{"formula": "N2O3Zr8", "sg": "C2/m", "case": "Zr-site Bi (BiZr) (next to 1 N and 3 O), on 1 of 16 sublattice sites", "xc": "DFT (r2SCAN)", "length of lattice vector a [Å]": 10.57, "b lattice parameter [Å]": 6.476, "c-axis lattice parameter [Å]": 5.762, "⟨dNN⟩ (dopant site, 4-fold coordination) [Å]": 2.727, "relative variation of the volume per atom [%]": 2.075}
{"formula": "YAgCuIn", "sg": "F-43m", "xc": "DFT (r2SCAN)", "length of lattice vector a [Å]": 6.789}
{"formula": "Al2SSi", "sg": "I-42d", "case": "S-site Se (SeS), dopant: Se, 6.25%", "xc": "hybrid DFT (HSE06)", "length of lattice vector a [Å]": 5.554, "c-axis lattice parameter [Å]": 11.28, "⟨dNN⟩ (dopant site, 4-fold coordination) [Å]": 2.514, "relative variation of the volume per atom [%]": 0.518}
{"formula": "Al3Ir", "sg": "P63/mmc", "case": "Al-site In (InAl) (3-fold site), dopant: In, 1.85%", "xc": "DFT (r2SCAN)", "length of lattice vector a [Å]": 4.286, "c-axis lattice parameter [Å]": 7.740, "relative variation of the volume per atom [%]": 0.665}
{"formula": "AlCa3Na3Sb4", "sg": "P63mc", "case": "Ca-site Bi (BiCa), on 1 of 12 sublattice sites", "xc": "DFT (r2SCAN)", "length of lattice vector a [Å]": 10.09, "c-axis lattice parameter [Å]": 7.620, "relative variation of the volume per atom [%]": 0.906}
{"formula": "Zn2SSe", "sg": "Cm", "case": "Te substituting for S (site 1 of 3), 1 in 9", "xc": "DFT (r2SCAN)", "length of lattice vector a [Å]": 6.815, "b lattice parameter [Å]": 3.934, "c-axis lattice parameter [Å]": 19.45, "⟨dNN⟩ (dopant site, 4-fold coordination) [Å]": 2.590, "relative variation of the volume per atom [%]": 2.181}
{"formula": "hafnium tritelluride", "sg": "P21/m", "case": "Hf-site Ti (TiHf), on 1 of 8 sublattice sites", "xc": "r²SCAN+D3(BJ)", "length of lattice vector a [Å]": 5.879, "b lattice parameter [Å]": 3.893, "c-axis lattice parameter [Å]": 10.16, "⟨dNN⟩ (dopant site, 8-fold coordination) [Å]": 2.934, "relative variation of the volume per atom [%]": -0.737}
{"formula": "LuSeO3F", "sg": "P21/m", "xc": "hybrid DFT (HSE06)", "length of lattice vector a [Å]": 4.329, "b lattice parameter [Å]": 6.915, "c-axis lattice parameter [Å]": 6.499}
{"formula": "post-perovskite magnesium metasilicate", "case": "Si-site Pt (PtSi), dopant: Pt, 16.7%", "xc": "hybrid DFT (HSE06)", "length of lattice vector a [Å]": 2.741, "b lattice parameter [Å]": 9.158, "c-axis lattice parameter [Å]": 6.740, "⟨dNN⟩ (dopant site, 6-fold coordination) [Å]": 1.980, "relative variation of the volume per atom [%]": 4.709}
{"formula": "MoPd6Al", "sg": "P4/mmm", "xc": "DFT (r2SCAN)", "length of lattice vector a [Å]": 3.888, "c-axis lattice parameter [Å]": 7.792}
{"formula": "CN4NbW4", "sg": "P3m1", "case": "N-site B (BN) (site 2 of 4), on 1 of 16 sublattice sites", "xc": "DFT (r2SCAN)", "length of lattice vector a [Å]": 2.902, "c-axis lattice parameter [Å]": 14.30, "⟨dNN⟩ (dopant site, 6-fold coordination) [Å]": 2.201, "relative variation of the volume per atom [%]": 0.408}
{"formula": "AgBaInMg2", "sg": "Fmm2", "xc": "DFT (PBEsol)", "length of lattice vector a [Å]": 6.595, "b lattice parameter [Å]": 6.621, "c-axis lattice parameter [Å]": 12.56, "mass density [g cm⁻³]": 4.949, "mean distance to the closest neighbouring atom [Å]": 2.982, "average distance d_avg from Ag to the 5 nearest atoms [Å]": 2.838}